Within r²SCAN, hexagonal Pb5HgS4Se2 (space group P-6m2, no. 187) is found to have a ΔHf of -0.5 eV/atom. Within r²SCAN, ZrPtNi3Pd (space group Cm) (Cm order with 33% unlike pairs) is found to have a ΔHf of -0.5 eV/atom. Within LDA, cubic NbIr2 (space group Fd-3m, no. 227) is found to have a ΔHf of -0.2 eV/atom. Within MACE-MPA-0 (machine-learned potential), Mg2Cd2S3Se (space group Cmm2) is found to have a ΔHf of -1.0 eV/atom.